{"formula": "HfZr2S4Se2", "sg": "P-3m1", "xc": "rev-vdW-DF2", "strong-absorption edge at α = 10 × 10⁴ cm⁻¹ [eV]": 1.357, "R(589 nm) [%]": 40.76, "real refractive index (589 nm)": 3.095, "k at 589 nm": 2.032, "real refractive index (193 nm)": 1.680, "k at 193 nm": 1.837}
{"formula": "holmium digallide (HoGa2)", "sg": "#227", "case": "lattice fixed to that of HoAl2", "xc": "WC", "total magnetic moment per atom [μ_B/atom]": 1.18}
{"formula": "LuHOSe", "sg": "P21/m", "xc": "PBEsol", "Debye temperature from elastic constants [K]": 266.7}
{"formula": "V8Co", "sg": "#139", "xc": "optPBE-vdW", "mean density of states in a window of roughly ±0.2 eV centred on EF [states/eV per atom]": 1.161}
{"formula": "Ti3Ag3Pd2", "sg": "#166", "xc": "SevenNet-l3i5 (machine-learned potential)", "incompressibility [GPa]": 135}
{"formula": "manganese tetraboride (MnB4)", "sg": "#58", "case": "+1.5% [001] uniaxial strain, lateral dimensions fixed", "xc": "v2-sregTM", "total magnetic moment per atom [μ_B/atom]": 0.12}
{"formula": "Ba2ZrSnS6", "sg": "#31", "xc": "r²SCAN", "formation enthalpy [eV/atom]": -1.69}
{"formula": "PdGeS", "sg": "Pca21", "case": "+0.75% biaxial strain in the (010) plane", "xc": "HSE06+BSE", "median photon energy of the optical transitions [eV]": 2.387}
{"formula": "Hf3VCo4", "sg": "P4/mmm", "case": "-2% biaxial strain in the (001) plane", "xc": "PBEsol", "mean atomic volume [Å3/atom]": 14.2}
{"formula": "HgMg2ZnTe4", "sg": "#25", "xc": "r²SCAN", "formation enthalpy [eV/atom]": -0.70}
{"formula": "BaAl4S7", "sg": "#15", "xc": "MACE-MPA-0 (machine-learned potential)", "formation enthalpy [eV/atom]": -1.28}
{"formula": "Rb2BaCd2Se4", "sg": "C2/m", "xc": "PET-OMat-S (machine-learned potential)", "remark": "without LO-TO splitting", "top zone-centre optical mode [cm^-1]": 188}
{"formula": "C5H6N4S", "sg": "P21", "xc": "r2SCAN+D3(BJ)-ATM", "mh* (harmonic average over directions) [m_0]": 4.096}
{"formula": "FeCo2Ir2ZnGa2", "sg": "#99", "xc": "optB88-vdW", "total magnetic moment per atom [μ_B/atom]": 0.58}
{"formula": "CdPb4S4Se", "sg": "#160", "xc": "mTASK", "remark": "doubtful", "average electron effective mass [m_0]": 0.27}
{"formula": "Mg4Pt2GaSn", "sg": "#187", "case": "+0.5% uniaxial strain parallel to [1-100]", "xc": "HSE06", "mean density of states in a window of roughly ±0.2 eV centred on EF [states/eV per atom]": 0.145}